Calculated properties

ordered Ge$_{0.5}$Sn$_{2}$Si$_{0.5}$N$_{4}$ in Pm; DFT (PBEsol) (remark: doubtful); directionally averaged hole effective mass (harmonic mean) 6.273 m_0
TaPbPCl in P3m1; PBE+D3(BJ) (remark: without LO-TO splitting); highest optical phonon frequency at Γ 442 1/cm
ordered Sn$_{0.2}$Ge$_{0.8}$ in Cm, V$_{\mathrm{Ge}}^{×}$ center (site 5 of 5), 30-atom cell; DFT (PBE); N(E) within ~0.4 eV of E$_{F}$ 0.269 states/eV per atom
Bi$_{2}$Te$_{3}$ (dibismuth tritelluride) in R$\bar{3}$m, 2D slab, 3 layers; PBE0@PBE; valence band maximum below the vacuum level 5.28 eV [lab value: Bi2Te3 (R-3m): ionisation energy = 5.3 eV (photoemission threshold)]
BeTiB in P$\bar{6}$m2; DFT (PBEsol); mean atomic volume 9.6 Å3/atom
AlN (aluminium nitride) in F$\bar{4}$3m, (110)-oriented surface, 4.6 Å film; PET-OMAD-S (machine-learned potential); surface energy γ 2.43 J m-2
Co in Fm-3m, (110) surface, 7.5 Å film; DFT (PBE); net spin moment 1.70 μ_B/atom
ordered PbZr$_{0.5}$Ti$_{0.5}$O$_{3}$ in P4/mmm; PBEsol+U; calculated band gap E$_{g}$ 2.20 eV
tetragonal scheelite bismuth vanadium tetraoxide, Cl$_{\mathrm{O}}$ center, 6.25% Cl; r2SCAN+rVV10; net spin magnetic moment per cell 1 Bohr magnetons
ordered NaMnAs$_{0.5}$Sb$_{0.5}$ in P4mm; DFT (PBEsol) (remark: not the ground state); cell parameter a 3.914 Å; c lattice constant 7.553 Å
Au$_{3}$MgZn$_{2}$ in P$\bar{3}$m1; DFT (PBE) (remark: doubtful: it includes the strain energy of another functional's geometry); AuZn–AuMg mixing energy (Pm$\bar{3}$m endmembers as reference) -13.13 meV per atom
CrBr$_{2}$Cl, 2D slab; DFT (PBE); valence band maximum below the vacuum level 6.21 eV
SrAlSi in P$\bar{6}$m2, (11$\bar{2}$0)-oriented surface, 6.4 Å film; DFT (PBEsol) (remark: doubtful); N(E) within ~0.2 eV of E$_{F}$ 0.401 states/eV per atom
MoPt$_{2}$ in Immm, (001)-oriented surface, 16.5 Å film; DFT (PBE); N(E) within ~0.2 eV of E$_{F}$ 0.767 states/eV per atom
Hf2Ti3N5 in I4/mmm; DFT (PBEsol); N(E) within ~0.4 eV of E$_{F}$ 0.376 states/eV per atom
CaAu$_{2}$Cd in Fm$\bar{3}$m, (110)-oriented surface, 4.9 Å film; AM05 (remark: doubtful); E$_{vac}$ − E$_{F}$ 2.85 eV
Tl$_{2}$CdSnTe$_{4}$ in I$\bar{4}$2m, (100)-oriented surface, 4.3 Å film; PBE0@PBE; calculated band gap E$_{g}$ 1.87 eV
Ti$_{3}$Se$_{4}$ in P6$_{3}$/m; DFT (PBE); N(E) within ~0.4 eV of E$_{F}$ 0.564 states/eV per atom
Mg3ZnS4 in P-6m2, In substituting for Zn, 1 in 4; MACE-MPA-0 (machine-learned potential); substitution energy 0.70 eV
Cd$_{4}$Hg$_{2}$SSe$_{5}$ in Cm, V$_{\mathrm{Cd}}^{×}$ center (site 3 of 4), 36-atom cell, from the pure elements; PET-MAD-S 1.6+D3(BJ) (machine-learned potential); E$_{f}$ 3.26 eV
ordered Mg$_{0.875}$Zn$_{0.125}$O in P2/m; DFT (PBEsol); cell parameter a 5.165 Å; length of lattice vector b 2.984 Å; c lattice constant 9.889 Å; cell angle beta (conventional cell) 100.0 degrees
Si3Ge2Sn in Imm2; DFT (LDA); calculated band gap E$_{g}$ 0.26 eV
TaWSi$_{4}$ in P$\bar{1}$; LAK; calculated band gap E$_{g}$ 0.00 eV
V$_{2}$FePd in P4/mmm; DFT (PBE); cell parameter a 2.707 Å; c lattice constant 7.128 Å
PtPdSi in F$\bar{4}$3m, Au$_{\mathrm{Pd}}$ center, 1 in 8; DFT (r2SCAN); cell parameter a 5.712 Å; avg. dopant–NN distance (4 neighbors) 2.524 Å; relative change in volume per atom 1.042 %
In$_{2}$GaScAl$_{2}$N$_{6}$ in Cm; hybrid DFT (HSE06); calculated band gap E$_{g}$ 2.79 eV
Ag$_{2}$CuAl in P3m1; DFT (PBEsol); formation enthalpy -0.04 eV atom⁻¹
4H-metallic silver in P6$_{3}$/mmc, (0001)-oriented surface, 7.1 Å film; PW91 (remark: doubtful: it includes the strain energy of another functional's geometry); surface energy γ 0.67 J m-2 [lab value: Ag (Fm-3m): mean surface energy = 1.086 J/m²]
Mn$_{2}$As (dimanganese arsenide), thin film exposing the (100) face, about 7 Å thick; DFT (PBEsol); E$_{vac}$ − E$_{F}$ 4.14 eV
Al$_{2}$GeSiO$_{7}$ in Cm, (010)-oriented surface, 11.8 Å film; PBE+D3(BJ) (remark: doubtful: it includes the strain energy of another functional's geometry); surface energy γ 1.86 J m-2
FePtNi$_{2}$ in Pmmm, (110)-oriented surface, 6.3 Å film; DFT (LDA); N(E) within ~0.2 eV of E$_{F}$ 1.145 states/eV per atom; spin polarization near E$_{F}$ -64.70 %; maximum atom-resolved spin moment 2.916 Bohr magnetons
HfMoSi in Pnma, (001)-oriented surface, 16.3 Å film; DFT (PBEsol); ⟨d$_{NN}$⟩ 2.563 Å; film thickness t from the outermost nuclear positions 14.62 Å; minimum distance between any two atoms 2.470 Å